monoclinic strontium nickel iodide (Sr2NiI) (P21/m, No. 11)
functional: r²SCAN
D(E) averaged from about 0.2 eV below to about 0.2 eV above EF: 0.542 states/eV per atom

rhombohedral SnNbS2Se2 (R3m, No. 160), under 3 GPa pressure
functional: r²SCAN+D3(BJ)
D(E) averaged from about 0.2 eV below to about 0.2 eV above EF: 0.638 states/eV per atom